Calculated properties

According to HSE06+D3(BJ), an O dangling bond (backed by one Si) with added H near the interface of amorphous SiO2 on monolayer MoS2 (0.5 Å into the amorphous SiO2 from interface 1) (remark: one site in one model; includes a wider rearrangement of the stack; a lower structure may be missing; this method missed its lab check) has a binding energy (positive if bound) relative to interstitial H 5.1 Å into the amorphous SiO2 (Fermi level at the VBM of monolayer MoS2) of 1.25 eV and a binding energy (positive if bound) relative to interstitial H 5.1 Å into the amorphous SiO2 (Fermi level at mid-gap of monolayer MoS2) of 3.37 eV.
At the r2SCAN with semicore states level, an O atom (bonded to 4 In at 2.11 to 2.44 Å) in amorphous In-Ga oxide (In:Ga = 2:1) (defect-free, quenched sample 8) (remark: such values missed their lab check; a learned potential made the glass) shows a ¹⁷O NMR quadrupolar coupling parameter C_Q of 2.72 MHz.
At the PW6B95-D3(BJ)//ωB97X-D3(BJ) level, Al(CH3CH(CH3)O)(CH3)(OH) + H2O → Al(CH3CH(CH3)O)(OH)2 + CH4 (gas phase) (remark: the same calculation in ωB97M-V missed its lab check on activation energies) shows an enthalpy of the singlet transition state relative to the separated reactants at 298 K of -2.9 kJ/mol.
At the HSE06-D3(BJ)//r2SCAN+rVV10 level, the reaction Co* + 2 F* + 2 Al(CH3)3(g) → Co vacancy + Co(CH3)2(g) + 2 AlF(CH3)2(g) at a top Co atom (originally bonded to 5 F) on (110)-oriented CoF2 surface (1.25 nm² cell) (remark: r2SCAN+rVV10 missed its lab check on which materials etch) shows an overall ΔE per removed atom of 3.00 eV.
At the ωB97X-D3(BJ) level, the insertion reaction SiBr4 + GeH2 → GeH2BrSiBr3 in the gas phase shows a ΔS_r(T = 298 K, P = 1 bar) of -140.5 J/(mol K) and a reaction zero-point energy change ΔE_ZPE of 14.3 kJ/mol.
At the LAK on r2SCAN geometries level, an In atom (neighbours O at 2.13, 2.14, 2.17 and 2.38 Å; nearest metal Zn at 3.06 Å; 2.32 Å from the defect) with the most spin in its sphere at an O vacancy holding one H (charge 0; as H on metal; the missing O was bonded to 2 In and 2 Zn; nearest metals Zn at 1.9 Å, In at 2.3 Å, In at 2.3 Å, Zn at 2.5 Å and Zn at 3.1 Å) in amorphous InGaZnO_x (In/Ga/Zn molar ratio 3/1/1) (remark: not checked against measurements; a learned potential made the glass; it may ionize in a larger cell; the isotropic part lacks core polarization; this form is never the stable one in HSE06) shows an isotropic hyperfine parameter a for In-115 of 4819 MHz, a ¹¹⁵In hyperfine coupling tensor principal component (smallest in magnitude) of 4733 MHz, an intermediate-magnitude principal value of the ¹¹⁵In hyperfine tensor of 4738 MHz and a principal hyperfine parameter A_ii of ¹¹⁵In (largest in magnitude) of 4988 MHz.
According to HSE06 on r2SCAN geometries, an O atom (bonded to 2 Ga and 1 Zn; 2.82 Å from the defect) at interstitial H (charge +1; as a hydroxyl; nearest metals Ga at 2.5 Å, In at 2.6 Å, In at 2.8 Å, In at 3.1 Å and In at 3.3 Å) in amorphous InGaZnO_x (In/Ga/Zn molar ratio 3/2/1) (remark: such values missed their lab check; a learned potential made the glass) has a ¹⁷O NMR quadrupolar coupling parameter C_Q of 5.87 MHz.
According to r2SCAN-D4/SMD//B3LYP-D4, Ti–O bond scission in Ti(OH)F2-OTi(OH)3, a molecular model of TiO2, via acidic hydrolysis with H3O⁺ in water (3 further explicit waters, etchant at 1 mol/L, hydrolysis) (remark: this method missed its lab check; includes the metal's uptake of water; the metal may hold too few waters; forms with a further bridge, which can be much lower, were left out) has a G(reactant complex) − G(separated reactants) at 25 °C of -33.8 kJ/mol, a free energy change from the separate reactants to the Ti-O bond-breaking transition state at 25 °C of 14.2 kJ/mol and a relative Gibbs energy of the post-reaction complex (25 °C, separated reactants as zero) of 0.9 kJ/mol.
According to DFT (r2SCAN), the hafnium–magnesium complex (HfAl–MgAl) in theta-aluminum(III) oxide (in its lowest form at each charge) (remark: not checked against measurements) has a lowest principal value of the force dipole tensor at defect charge q = 0 (positive when it dilates the crystal) of 17.4 eV, an intermediate eigenvalue of the elastic dipole tensor in charge state 0 (positive for lattice expansion) of 20.6 eV and a highest principal component of the elastic dipole tensor, P_max (charge state 0, positive for expansion of the host) of 21.7 eV.
According to B3LYP-D4/C-PCM, the intermediate in the aqueous cleavage of the Si-H bond of Si(SiH3)3-H (a cluster model of silicon) by water (4 further explicit waters, in pure water, associative path; at this point: adduct) has a length of the Si–H bond to the leaving group of 1.497 angstrom, a d(Si–O) of the new bond of 1.881 angstrom and a ∠(new ligand–central atom–leaving group) of 90 °.
At the DFT (r2SCAN) level, wurtzite ZnS doped with 8.33% Cd on the cation sites (stress-free, one quasi-random Zn44Cd4S48 cell) (remark: not checked against measurements) shows a lattice parameter a of 3.836 angstrom and a lattice constant c of 6.290 angstrom.
At the r2SCAN+rVV10 level, an isolated Os adatom on Ti(0001) (remark: this method missed its lab check on metal adatoms) shows a ΔE_ads from the free atom (negative = exothermic) of -7.755 eV.